Simulation summary

CH$_{3}$CH$_{2}$I* → CH$_{3}$CHI* + H* on acac-precovered Mo(110) (2.3 acac/nm²), 1.75 nm² cell, acac: acetylacetonate
functional: r²SCAN+rVV10//rev-vdW-DF2
remark: the same calculation in rev-vdW-DF2 missed its lab check on clean surfaces' barriers; the layer has a lower arrangement that the search missed; any barrier to entering the layer is left out
transition-state energy relative to the gas-phase reactant: -0.12 eV